Task: estimate the r2SCAN+rVV10 result for an unsupported 6-cation-layer (100) slab cleaved from ferroelectric o-Hf₀.₅Zr₀.₅O₂ (Pca21) (polar axis c, Hf and Zr in alternate planes, 1×2 cell, bare, doped with 2 Y for Hf and 1 O vacancy per 51 Å² cell, dopants in the outermost cation layer at the face with the lower vacuum level before doping) (remark: not checked against measurements; the doped film is only metastable).
Answer: dissolution energy of bixbyite Y₂O₃ with displaced host cations forming monoclinic HfO₂ 0.108 eV per Y and change in the vacuum-level step ΔE_vac due to doping (high-E_vac minus low-E_vac surface, labeled before doping) 1.22 eV

Task: estimate the r2SCAN-D4//ωB97X-D3(BJ) result for the gas-phase dissociative ionization e⁻ + MgH(iPr) → MgH + iPr⁺ + 2 e⁻ (remark: not checked against measurements).
Answer: thermodynamic energy threshold E_thr at 0 K 9.25 eV

Q: What does ωB97M-V//ωB97X-D3(BJ) give for the gas-phase dissociation V(O)Me3⁺ (rearranged) → V(O)Me2⁺ + CH3 (remark: not checked against measurements)?
A: The D(0 K) is 3.13 eV.

Q: What does r2SCAN on r2SCAN+rVV10 geometries give for a surface Ir atom (bonded to 9 Ir, and to C of the adsorbate; 0.1 Å above the adsorbate-free surface's top heavy atom) beside intact adsorbed CH3 on bare Ir(111) (coverage 0.98 per nm²)?
A: The net Bader charge of the iridium atom in the ground state is 0.07 e and the net Bader charge of the core-ionized iridium atom, core-hole charge included is -0.11 e.

Q: What does r2SCAN-D4//ωB97X-D3(BJ) give for the gas-phase dissociative ionization e⁻ + SiEtCl → SiCl + C2H5⁺ + 2 e⁻ (remark: not checked against measurements)?
A: The thermodynamic energy threshold E_thr at 0 K is 10.97 eV.

Task: estimate the harmonic transition-state theory on optB88-vdW//rev-vdW-DF2 result for the reaction Ni(CO)4* → Ni(CO)3* + CO* on Al/Ni-terminated NiAl(110) precovered with 5.3 CH3 per nm² (supercell area of 0.94 nm²) (remark: the same calculation in rev-vdW-DF2 missed its lab check on clean surfaces' barriers; the layer rearranges into a lower form than its reference; counts from the reactant's rearranged layer; the top may be too high, as its layer is in a higher form than the reactant's; may be too fast, as any rise to the separated fragments isn't counted).
Answer: log10(k1/s⁻¹), forward step, T = 200 °C 8.2, log10(k1/s⁻¹), forward step, T = 300 °C 8.6 and log10(k1/s⁻¹), forward step, T = 400 °C 8.8

Q: What does r2SCAN ΔSCF on r2SCAN+rVV10 geometries give for a C atom (in C4H9S; bonded to 3 H and C) of reacted BuSH (split into C4H9S (on Ru) and H (on Ru)) on bare Ru(0001) (coverage 0.99 per nm²) (remark: its lab check passed, but had no case like this; other products may be lower)?
A: The carbon 1s electron binding energy below the Fermi level after calibration against a single experimental peak is 284.57 eV.

Task: estimate the RPBE at r2SCAN's lattice result for O on N's site next to Si on N's site in β-Si3N4 in P63/m (charge -2, C1 symmetry).
Answer: interatomic distance d_O–Si from the defect O, averaged over 2 adjacent Si atoms 1.660 Å

Q: What does HISS give for a single O₂ molecule in an interstitial position in amorphous 1:1 In-Zn oxide (mean over sites beside voids) (remark: a learned potential made the glass; not checked against measurements, and a related check on crystals missed)?
A: The charge-state transition level (0/-2) under the CBM is 0.91 eV and the charge-state transition level (-1/-2) under the CBM is 0.74 eV.

Q: What does r2SCAN+rVV10 give for acetylacetone (enol) adsorbed on bare Ti(0001) (coverage 0.84 per nm², reacted: split into C5H7O (on Ti), O (on Ti) and H (on Ti), 1 C-O and 1 O-H bonds opened) (remark: this method missed its lab check; the slab's magnetism is unchecked; the slab's magnetism is probably much exaggerated; other products may be lower)?
A: The adsorption energy of the reacted state relative to the gas-phase molecule (negative if exothermic) is -7.86 eV.

Task: estimate the transition-state theory on CCSD(T)//PBE0-D3(BJ) result for the gas-phase reaction SnEt4 + HF → SnEt3F + C2H6 (remark: not checked against measurements; the barrier from the reactants' complex may be much higher).
Answer: log10 of the effective first-order rate constant in s⁻¹ for 100 Pa of coreactant at 200 °C -7.7, log10 of the effective first-order rate constant in s⁻¹ for 100 Pa of coreactant at 300 °C -5.8 and log10 of the effective first-order rate constant in s⁻¹ for 100 Pa of coreactant at 400 °C -4.4

Q: What does ωB97M-V//ωB97X-D3(BJ) give for the gas-phase ion-pair formation e⁻ + Rh(C2H4)(CO) → Rh(C2H4)⁻ + CO⁺ + e⁻ (remark: not checked against measurements; spin-contaminated)?
A: The thermodynamic energy threshold E_thr at 0 K is 15.45 eV.

Task: estimate the r2SCAN with semicore states result for a Ga atom (bonded to 4 O at 1.80 to 1.92 Å) in reduced-density amorphous InGaZnO₄ (ρ = 5.24 g cm⁻³) (melt-quench model no. 6, without defects) (remark: such values missed their lab check; a learned potential made the glass).
Answer: nuclear quadrupole coupling constant C_Q of ⁷¹Ga 29.2 MHz

Task: estimate the LC-ωPBE-D3(BJ)/SMD//B3LYP-D4 result for the aqueous cleavage of the Si-N bond of Si(NH2)2(OH)-NHSiH3 (a cluster model of silicon nitride) by HF2⁻ (3 further explicit waters, etchant at 1 mol/L, associative path) (remark: this method missed its lab check; in ωB97M-V/SMD it lies below a neighboring minimum, so is no barrier from that side).
Answer: ΔG(separated reactants → TS2) at 25 °C (H transfer) 38.2 kJ mol⁻¹, Gibbs free energy of TS3 (H transfer) relative to the separated reactants at 25 °C 40.7 kJ mol⁻¹ and relative Gibbs energy of TS4 (Si-N bond breaking, 25 °C, separated reactants set to zero) 11.6 kJ mol⁻¹

Task: estimate the transition-state theory on rev-vdW-DF2//r2SCAN+rVV10 result for the reaction Ru(tmm)(CO)3 → Ru(tmm)(CO)2* + CO* (Ru(tmm)(CO)3 = tricarbonyl(trimethylenemethane)ruthenium) at a full inhibitor layer of pyrrole (bound by pyrrole → C4H4N* + ½ H2; 3.9 per nm²) on clean (100)-oriented TiN surface (1.78 nm² slab cell, gas phase at 10 Pa) (remark: not checked against measurements; from a constrained structure, not a true saddle; the inhibitors move aside, over an unknown barrier; with estimated vibrations).
Answer: log10 of the backward rate constant (s⁻¹) at 250 °C 6.9

Task: estimate the ωB97M-V/SMD//B3LYP-D4 with 12 explicit outer waters result for the reaction of [Sr(H₂O)₉]²⁺ with C₂H₄NO₂⁻ in water to give [Sr(C₂H₄NO₂)(H₂O)₇]⁺ and 2 H₂O (ligand, in any protonation state: glycinate) (remark: this method missed its lab check; the method's mean absolute error on like measurements is 1.8 log units).
Answer: lg K for complex formation at 25 °C -2.9 and standard Gibbs free energy of reaction at 25 °C 16.8 kJ mol⁻¹

Q: What does r2SCAN+rVV10 give for a surface Si atom (bonded to 3 O, and to O of the adsorbate; 1.5 Å below the adsorbate-free surface's top heavy atom) beside reacted HCOOH (split into CHO2 (on Si) and H (on O)) on dehydrated amorphous SiO₂ surface exposing strained silicon atoms and bearing 1.4 free OH groups per square nanometer (coverage = 0.69/nm2) (remark: one small patch, and a learned potential made the glass; the surface is metastable, as it has a lower form; other products may be lower)?
A: The distance from Si to its nearest bonded O neighbour is 1.61 Å, the Si-O bond length (max) is 1.62 Å and the interatomic distance of the Si-O bond (substrate to adsorbate) is 1.68 Å.

Q: What does rev-vdW-DF2//r2SCAN+rVV10 give for the etch step *AlH2 + *H → AlH3(g) (the Al is an adatom, and takes H from the terrace) on Al(111) with a terrace H coverage of 0.9 nm⁻² (1.10 nm² supercell) (remark: not checked against measurements)?
A: The reaction energy including product desorption is 0.81 eV, the reaction energy with the products still adsorbed is -0.52 eV and the desorption energy of the product molecule is 1.32 eV.

Task: estimate the HSE result for fluorine substituting for oxygen in amorphous indium gallium zinc oxide (In:Ga:Zn = 10:1:1) (in place of an O atom that had three In neighbors at 2.07, 2.10 and 2.16 Å, Fermi level at the bottom of the conduction band, with 1/2 F₂ and 1/2 O₂ as references) (remark: a learned potential made the glass; not checked against measurements; one site in one model).
Answer: formation energy in charge state +1 -1.58 eV

Task: estimate the B2GP-PLYP-D3(BJ)//ωB97X-D3(BJ) result for the gas-phase ion-pair formation e⁻ + ZnEtCl → ZnCl⁻ + C2H5⁺ + e⁻ (remark: not checked against measurements).
Answer: thermodynamic energy threshold E_thr at 0 K 8.88 eV

Task: estimate the rev-vdW-DF2 on r2SCAN+rVV10 geometries result for one Zr atom on free-standing monolayer 1H-MoS2 with O in place of one S of the upper face (remark: not checked against measurements; from below, a trap on the path costs more to leave; assumes that the spin changes freely).
Answer: crossing barrier from the upper face to the lower face, with the landed adatom as initial state 3.06 eV and through-layer migration barrier for an atom landing on the lower face, relative to its landing site 1.69 eV

Q: What does DD-r2SCAN give for N substituting for O (NO) in theta-Al₂O₃ (most stable configuration of each charge state) (remark: not checked against measurements)?
A: The charge-state transition level (+1/0) referenced to the VBM is 2.11 eV, the shift per unit pressure of the (+1/0) defect level measured from the valence band edge, ET − EV is -8 meV/GPa and the shift per unit pressure of the (+1/0) trap depth measured from the conduction band edge, EC − ET is 53 meV/GPa.

Task: estimate the transition-state theory on optB88-vdW//r2SCAN+rVV10 result for the reaction Ta(NMe2)5 → C10H29N5Ta* + H* (by C-H scission; Ta(NMe2)5 = pentakis(dimethylamido)tantalum) on bare Co(0001) (0.84 nm² cell, gas at 10 Pa) (remark: r2SCAN+rVV10 missed its lab check on sticking probabilities; assumes that the H is carried off; crowded by its periodic images).
Answer: common logarithm of the net per-site reaction rate in s⁻¹ at 150 °C, competition from other reactions ignored 4.1, common logarithm of the net per-site reaction rate in s⁻¹ at 250 °C, competition from other reactions ignored 4.1, common logarithm of the net per-site reaction rate in s⁻¹ at 350 °C, competition from other reactions ignored 4.0 and common logarithm of the net per-site reaction rate in s⁻¹ at 450 °C, competition from other reactions ignored 4.0

Task: estimate the rev-vdW-DF2 result for the band of the Si-H stretch of SiH bonded to three Si (2 modes per cell) at the reacting site after the step H* + H* → H2(g) (with one atom from each of two neighbouring top atoms that aren't dimerised (SiH-H and SiH-H); each site atom also has an outer H) on H-capped (001) face of silicon with 2×1 periodicity (2.4 nm² surface cell) (remark: the product may have lower forms).
Answer: avg. bond length (stretching bonds) 1.505 Å

Q: What does ωB97M(2)//PBE0-D3(BJ) give for the gas-phase reaction Cr(CO)4 → Cr(CO)3 + CO (remark: this method missed its lab check; far from the other functionals; a ground state's spin is unsure)?
A: The BDE at 298 K is 256.7 kJ mol⁻¹.

Task: estimate the r²SCAN result for an O atom (bonded to 1 In and 2 Ga at 1.89 to 2.05 Å) in amorphous In-Ga-Zn-O (In:Ga:Zn = 2:1:1) (melt-quench model no. 4, without defects) (remark: such values missed their lab check; a learned potential made the glass).
Answer: nuclear quadrupole coupling constant C_Q of ¹⁷O 3.88 MHz and ηQ 0.40

Q: What does HSE06 (relaxed in HSE06) give for interstitial Cl in amorphous In-Ga-Zn oxide (In:Ga:Zn = 5:1:6) (at a site where it rests at charge -1 as a chloride ion, with Cl bonded to Zn at 2.32 Å, In at 2.52 Å, Zn at 2.60 Å, Zn at 2.79 Å, Fermi level at the conduction band minimum, against ½Cl2) (remark: a learned potential made the glass; not checked against measurements; one site in one model)?
A: The formation energy in charge state -1 is -0.61 eV.

Task: estimate the r2SCAN+rVV10 result for wz-AlN with a cation-site Lu concentration of 4.17% (zero external stress, random alloy modelled by one Al₄₆Lu₂N₄₈ SQS, no domain walls) (remark: this method missed its lab check).
Answer: d33 6.0 pm/V, d31 -2.4 pm/V, d15 -2.8 pm/V and d33,f with in-plane substrate clamping, along c 4.41 pm/V

Task: estimate the LAK on r2SCAN geometries result for an O atom (bonded to 2 In and 2 Zn at 1.95 to 2.16 Å) in amorphous In-Zn oxide (In:Zn = 5:1) (defect-free, quenched sample 2) (remark: such values missed their lab check; a learned potential made the glass).
Answer: nuclear quadrupole coupling constant C_Q of ¹⁷O -3.37 MHz

Task: estimate the harmonic transition-state theory on rev-vdW-DF2 result for the reaction CCHC(C)O* + O* → CCC(C)O* + OH* on the Mo(110) surface (remark: this method missed its lab check on barriers).
Answer: log10 of the forward rate constant in site⁻¹ s⁻¹ at 200 °C and unit coverages -7.9, log10 of the forward rate constant in site⁻¹ s⁻¹ at 300 °C and unit coverages -4.2, log10 of the forward rate constant in site⁻¹ s⁻¹ at 400 °C and unit coverages -1.7 and log10 of the reverse rate constant in s⁻¹ at 300 °C, per site at unit coverages 5.8

Task: estimate the HISS result for Fe substituting for Ga (FeGa) in β-Ga₂O₃ in C2/m (6-fold O-coordinated Ga site, mean distance 2.00 Å, total magnetic moment 5 μB for q = 0 and 4 μB for q = -1) (remark: this level is far from its measurements; such values missed their lab check).
Answer: Eem^vert (e⁻ capture, initial q = 0) 0.28 eV and vertical optical ionization energy, electron to the conduction band, initial charge state -1 2.38 eV

Q: What does ωB97M-V//ωB97X-D3(BJ) give for the gas-phase dissociative electron attachment e⁻ + BF3(OMe2) → BF2(OMe2) + F⁻ (remark: not checked against measurements)?
A: The thermodynamic energy threshold E_thr at 0 K is 4.15 eV.